Simulation summary

cubic Sr₂TiAlO₆ in Fm3̄m, no. 225, neutral Ti vacancy defect, 40-atom simulation cell by PBEsol -> density of states N(E) averaged over approximately E_F ± 0.4 eV 0.744 states/eV per atom
1T-NbS2 in P-3m1, Se substituting for S, 5.56% Se by GFN1-xTB (tight binding) (remark: doubtful: it relaxed to a cell whose proportions differ from the given one's by over 8%) -> density of states N(E) averaged over approximately E_F ± 0.4 eV 0.897 states/eV per atom
Sb3AsTe3 in C2/m by rVV10 -> density of states N(E) averaged over approximately E_F ± 0.4 eV 0.182 states/eV per atom
rhombohedral Li₂SrAg₂P₂ in R3̄m, no. 166, Si at the P position, 1 in every 8 substituted by HSE06 -> density of states N(E) averaged over approximately E_F ± 0.4 eV 0.107 states/eV per atom
cubic Ta₃Mn in Pm3̄n, no. 223, W at the Ta position, 1 in every 24 substituted by BEEF-vdW -> density of states N(E) averaged over approximately E_F ± 0.4 eV 1.042 states/eV per atom
hexagonal Hf₆MnAs₂ in P6̄2m, no. 189 by HSE06 -> density of states N(E) averaged over approximately E_F ± 0.4 eV 0.434 states/eV per atom, spin polarization ratio near the Fermi energy 17.71 %, largest on-site spin moment 3.542 Bohr magnetons
rhombohedral PtCoO₂ in R3̄m, no. 166, Ca at the Pt position, x_Ca = 14.3% by r²SCAN -> density of states N(E) averaged over approximately E_F ± 0.4 eV 0.122 states/eV per atom
SrNi3Si2 in P63/mmc by PBEsol -> density of states N(E) averaged over approximately E_F ± 0.4 eV 0.497 states/eV per atom
tetragonal Fe₉Co₂Pt in P4/mmm, no. 123, Ni at the Co position, 1 in every 4 substituted by HSE03 -> density of states N(E) averaged over approximately E_F ± 0.4 eV 0.335 states/eV per atom, spin polarization ratio near the Fermi energy -36.83 %, net spin magnetisation per cell 59.99 Bohr magnetons, largest on-site spin moment 3.207 Bohr magnetons
tetragonal VNi in P4/nmm, no. 129, neutral Ni vacancy defect, 32-atom simulation cell by PBEsol -> density of states N(E) averaged over approximately E_F ± 0.4 eV 0.972 states/eV per atom
monoclinic Fe₃Ir₈ in C2/m, no. 12 by LDA -> density of states N(E) averaged over approximately E_F ± 0.4 eV 1.096 states/eV per atom, spin polarization ratio near the Fermi energy 0.35 %, largest on-site spin moment 2.170 Bohr magnetons
monoclinic YHf₅N₆ in C2/m, no. 12, neutral N vacancy defect (site 2 of 2), 36-atom simulation cell by HSE06 -> density of states N(E) averaged over approximately E_F ± 0.4 eV 0.258 states/eV per atom